{"compound": "the reaction SiClF* → SiF* + Cl* on Ru/Si-terminated CsCl-type RuSi(110)", "method": "optB88-vdW//rev-vdW-DF2", "remark": "not checked against measurements", "ΔE_r (each adsorbed species calculated separately) [eV]": 0.56}
{"compound": "dissociation of adsorbed CH3CHCH2 into adsorbed CH3CCH2 and H on Cu(111)", "method": "optB88-vdW//rev-vdW-DF2", "remark": "not checked against measurements", "ΔE_r (each adsorbed species calculated separately) [eV]": 0.90}
{"compound": "SiFI* → SiI* + F* on the Si-terminated NbSi2(10-12) surface", "method": "optB88-vdW//rev-vdW-DF2", "remark": "not checked against measurements; a pose with a barely broken bond is lower", "ΔE_r (each adsorbed species calculated separately) [eV]": -0.39}
{"compound": "reaction Ru(C2H4)Cp(CO)2* → RuCp(CO)2* + C2H4* on Ru(0001)", "method": "optB88-vdW//rev-vdW-DF2", "remark": "this method puts whole depositions too far uphill", "ΔE_r (each adsorbed species calculated separately) [eV]": 0.04}
{"compound": "breakdown of CH2CH(CH2)O already adsorbed on molybdenum (110) into CH2CHO* and CH2*", "method": "RPBE//rev-vdW-DF2", "remark": "not checked against measurements", "ΔE_r (each adsorbed species calculated separately) [eV]": -0.45}
{"compound": "the reaction CH3CH2CH2CH2* → CH3CH2CHCH2* + H* on Rh(111)", "method": "optB88-vdW//rev-vdW-DF2", "remark": "not checked against measurements", "ΔE_r (each adsorbed species calculated separately) [eV]": -0.22}
{"compound": "reaction Ti(CH3NCH2)(N(CH3)2)2(Cp)* → Ti(N(CH3)2)2(Cp)* + CH3NCH2* on Al-terminated γ-TiAl(110)", "method": "rev-vdW-DF2", "remark": "this method puts whole depositions too far uphill", "ΔE_r (each adsorbed species calculated separately) [eV]": -1.32}
{"compound": "amorphous Si3N4 with 4.3 NH2 and 4.3 NH per nm²", "system": "reaction N-H* + Hf(NMe2)4 → N-Hf(NMe2)3* + HNMe2 (first ligand exchange), A = 1.16 nm² per surface cell", "method": "r2SCAN+rVV10", "remark": "not checked against measurements; its edge-sharing tetrahedra may be unusually reactive; one patch of a glass that a learned potential made", "energy of reaction between isolated reactants and isolated products [eV]": -0.72, "reaction energy ΔE, separated reactants → adsorbed products (before desorption) [eV]": -1.42, "energy needed to release the adsorbed product into the gas phase [eV]": 0.70}
{"compound": "the reaction Al(CH3)2Cl* + RuF5* → Al(CH3)2ClF* + RuF4* on Al-terminated RuAl(100)", "method": "RPBE//rev-vdW-DF2", "remark": "this method puts whole depositions too far uphill", "ΔE_r (each adsorbed species calculated separately) [eV]": -2.20}
{"compound": "reaction cyclo[CH2CH2CH2CHCH]* → cyclo[CH2CH2CHCHCH]* + H* on Si-terminated C49-TiSi2(021) (axes a < c < b)", "method": "r2SCAN+rVV10//rev-vdW-DF2", "remark": "not checked against measurements", "ΔE_r (each adsorbed species calculated separately) [eV]": 0.39}
{"compound": "a-TiO2 (4.1 OH/nm²)", "system": "reaction O-H* + Ru(EtCp)2 → O-Ru(EtCp)* + EtCpH (Ru(EtCp)2 = bis(ethylcyclopentadienyl)ruthenium), A = 1.46 nm² per cell", "method": "HSE06-D3(BJ)//r2SCAN+rVV10", "remark": "not checked against measurements; one patch of a glass that a learned potential made", "reaction energy before product desorption, relative to the separated reactants [eV]": -0.25, "ΔE, separated reactants → separated products [eV]": 1.22, "energy cost of desorbing the volatile by-product [eV]": 1.47}
{"compound": "otherwise adsorbate-free Si(001)-(2×1)", "system": "reaction F* + H* → HF(g) (recombinative desorption) at neighbouring atoms of two dimers in one row (Ge-F and Ge-H), A = 2.36 nm² per surface cell", "method": "rev-vdW-DF2//r2SCAN+rVV10", "remark": "not checked against measurements; a state with two lone dangling bonds may have a lower, spin-polarized form", "reaction energy to the separated products [eV]": 1.02, "ΔE_r to the adsorbed product state, prior to desorption [eV]": 0.76, "energy needed to release the adsorbed product into the gas phase [eV]": 0.26}